DFT results

Q: What does r2SCAN+rVV10 give for NbCl₅(ads) on a-SiO₂, OH site density 4.1 /nm² (coverage 0.69 per nm², intact) (remark: this method missed its lab check; one small patch, and a learned potential made the glass; the surface is metastable, as it has a lower form)?
A: The energy of adsorption, negative when adsorption is favorable is -1.14 eV.